Calculated properties

r2SCAN+rVV10 run on AcMgSnH [No. 156] finished: crystal density = 6.77 g cm⁻³, cohesive energy (E_coh) = 3.58 eV/atom